DFT results

Crystal & Space group & Theory & Remark & Result \\
\hline
tetragonal Ag2 In1 Lu1 & I4/mmm & HISS & - & volume 20.5 Å³/atom \\
Ti3Mo2Pd & P4/mmm & r2SCAN & - & resistivity from phonons at 300 K (in the basal plane) 33.51 μΩ cm; resistivity from phonons at 300 K (along c) 63.57 μΩ cm; electron-phonon coupling constant λ 0.828; electrons' mean free path at 300 K 2.641 nm \\
monoclinic Br3 Hg1 & C2 & PBEsol & doubtful & lattice constant c 8.971 Å \\
SnHfSi2O7 & C2 & r2SCAN+D3(BJ)-ATM & - & formation energy -2.89 eV/atom \\
trigonal hafnium tungstate & P-3m1 & r2SCAN+D3(BJ) & - & lowest optical phonon at the zone centre (negative if imaginary) 29.45 cm⁻¹ \\
CaZrHf2O7 & C2 & HSE06 & - & volume 15.5 Å³/atom \\
AgCo4Sn & F-43m & PBEsol+SOC & - & density of states within about 0.2 eV of the Fermi level 1.427 states/eV per atom; largest spin moment on one atom 1.484 μB; largest orbital moment on one atom, in size 0.088 μB \\
tetragonal Ag2 Cu1 Zn1 & P4mm & PET-MAD-S 1.6 (machine-learned potential) & - & lowest optical phonon at the zone centre (negative if imaginary) 88.79 cm⁻¹ \\